According to r2SCAN+rVV10, Cl-doped 2H-MoSe2 (P63/mmc) with 1.56% of Se sites substituted (5.0×10²⁰ cm⁻³) (bulk layered crystal, periodic array of neutral dopants, at the undoped r2SCAN+rVV10 lattice, a competing form, site symmetry m) (remark: not checked against measurements) has a relative energy ΔE with respect to the lowest-energy configuration of site symmetry 3m of -0.03 eV, an average Cl nearest-neighbor distance of 2.566 Å, a smallest first-neighbour distance around chlorine of 2.498 Å, a longest bond length around Cl of 2.702 Å, a displacement Δr of Cl relative to the host lattice site of 0.10 Å and a total moment μ_tot per dopant of 0.98 μB.
At the ωB97M-V/SMD//B3LYP-D4 level, Ge-Ge bond breaking by HF in aqueous germanium etching (cluster model Ge(GeH3)(OH)2-GeH3) (no-adduct direct mechanism, +1 explicit H2O, 1 M etchant) (remark: this method missed its lab check; ωB97M-V's barriers for Ge and SiGe are far above those from measured etch rates) shows a Gibbs free energy barrier at 25 °C (largest rise from the reactants or any preceding minimum) of 176.7 kJ/mol, a log10 k (Eyring, per bond, k in s⁻¹, 25 °C, 1 M etchant) of -18.2 and a log_10 of the second-order transition-state theory rate constant per bond in M⁻¹ s⁻¹ (25 °C, dilute limit) of -18.2.
At the RPBE level, an individual Cl atom on the (0001) surface of Zn (remark: not checked against measurements) shows a ΔE_ads from the free atom (negative = exothermic) of -2.875 eV.
According to PBEsol on HSE06 geometries, a C_{O}-F_{O} pair in ferroelectric orthorhombic HfO2 (charge +2, spin 1/2, on the O site with 3 Hf at a mean 2.10 Å and the O site with 3 Hf at a mean 2.10 Å, about C1 symmetry, nucleus: Hf with 6 O at 2.04 to 2.26 Å and 1 C at 2.47 Å, 2.47 Å from the atom with the most spin) (remark: the electron may be partly the host's own; the isotropic part lacks core polarization) has a ¹⁷⁷Hf Fermi contact hyperfine interaction of 97.5 MHz and a dipolar ¹⁷⁷Hf hyperfine coupling constant T (A∥ = a_iso + 2T) of 8.69 MHz.
At the rev-vdW-DF2 level, Ti(CH3)2 on (131)-oriented C54 TiSi2 with a mixed Si/Ti terminating layer (crystal axes chosen so that a < b < c) shows a net Bader charge of the adsorbate of 0.18 e, an adsorption-induced work function change at a coverage of one adsorbate per 1.11 nm² of -0.52 eV and a highest harmonic vibrational frequency of the adsorbate of 2957 cm^-1.
At the ωB97M-V/SMD//B3LYP-D4 level, the rupture of the Si–N linkage of Si(NHSiH3)2F-NHSiH3, a molecular model of silicon nitride, by HF together with H3PO4 in aqueous medium (associative route in 1 M pre-associated etchant with 3 extra explicit solvent waters) (remark: this method missed its lab check) shows a ΔG‡(TS2, H transfer) measured from the separated reactants at 25 °C of -0.6 kJ/mol.
At the RPBE//rev-vdW-DF2 level, the reaction Ru(dmpd)2* → Ru(CH3C(CH)CHC(CH2)CH3)(dmpd)* + H* on Ru(0001) precovered with 0.6 dmpd per nm² (1.59 nm² cell, dmpd: 2,4-dimethylpentadienyl) (remark: any barrier to entering the layer is left out) shows an apparent activation energy relative to the gas-phase reactant of 1.73 eV.
At the RPBE on r2SCAN geometries level, gold diffusion via vacancies in orthorhombic ZrSi2 (Cmcm) (on Si's site, paired with a Si vacancy, axes c < a < b) (remark: not checked against measurements; activation energies built on it missed their lab check) shows a diffusion barrier along [100] of 1.24 eV, an upper bound on the migration barrier within the (010) plane of 1.24 eV, an upper bound on the migration barrier for three-dimensional diffusion of 2.22 eV and a peak energy of the highest impurity–vacancy exchange step, measured from the most strongly bound impurity–vacancy pair of 1.19 eV.
At the LAK on r2SCAN geometries level, an O vacancy holding one H (charge 0; as H on metal; the missing O was bonded to 1 In, 1 Ga and 2 Zn; nearest metals In at 1.6 Å, Zn at 2.3 Å, Zn at 2.4 Å, Ga at 2.4 Å and Ga at 3.5 Å) in a-InGaZnO (In:Ga:Zn = 1:1:2) (remark: not checked against measurements; a learned potential made the glass; this form is never the stable one in HSE06) shows a second-moment width √M_2 of the full In, Ga and H ESR hyperfine envelope of 400.1 mT, an RMS field spread σ_B of the whole In, Ga and H EPR hyperfine pattern about its center of gravity (largest single-nucleus contribution excluded) of 5.8 mT and a spin participation ratio (as a fraction of a cell of about 160 atoms) of 0.048.
At the hybrid DFT (HSE06) level, O vacancy with added F near the amorphous Al2O3/amorphous SiO2 interface (1.7 angstroms inside the SiO2 (amorphous) from interface 1) (remark: one site in one model; one charge is only metastable; this method missed its lab check) shows a thermodynamic transition level ε(+1/0) relative to the valence band maximum of amorphous Al2O3 of 5.97 eV.
At the DD-PBE0 on HSE06 geometries level, a C_{Ge}-V_{Ge} pair in Ge (at the measured lattice, charge -2, spin 1, about Cs symmetry, nucleus: Ge with 1 C at 1.99 Å and 3 Ge at 2.48 to 2.51 Å, 1.99 Å from the atom with the most spin, mean of 3 alike) shows an integrated spin magnetization in the atom's Voronoi volume of -0.001 electrons.
According to ωB97M-V//r2SCAN+rVV10, the ligand transfer F* + PCl3 → Cl* + PFCl2, which hands Cl to a top Si atom (originally bonded to 3 O and 1 F) on α-cristobalite SiO2(101), θ(F) = 4.9 nm⁻² (simulation cell with a 1.63 nm² cross-section parallel to the surface) (remark: r2SCAN+rVV10 missed its lab check on barriers) has an E_a from the adsorbed state of 2.24 eV, a transition-state energy relative to the separated reactants of 1.87 eV, an energy barrier of the back reaction from the adsorbed products of 1.95 eV and an overall barrier height with desorption, max(E_j − E_i) for state j after state i of 2.24 eV.